{"compound": "ordered ZnS0.5Se0.5", "space_group": "P-4m2", "system": "+1.6% biaxial strain in the (001) plane", "method": "DFT-r2SCAN", "static k value": 9.2}
{"compound": "NiPb2N2", "space_group": "Fmmm", "method": "DFT-HSE06", "remark": "doubtful", "calculated VBM–CBM gap [eV]": 1.13}
{"compound": "niobium arsenide (NbAs)", "space_group": "I4_1md", "system": "-1% biaxial strain in the (110) plane", "method": "HISS", "energy difference ΔE with respect to the unstrained lattice [meV per atom]": 4.891, "half-trace of the in-plane stress tensor (compression negative) [GPa]": -4.679}
{"compound": "KRb2Br3", "space_group": "P-3m1", "method": "HLE16", "calculated VBM–CBM gap [eV]": 6.41}